DFT results

rev-vdW-DF2 predicts that H$_2$O on the (111) surface of rhodium precovered with 11.9 fluorine atoms per nm² (in-plane cell area 1.01 nm²) has a shortest bond from adsorbate O to surface Rh of 2.07 Å and a O-H bond length within the adsorbate of 1.00 Å.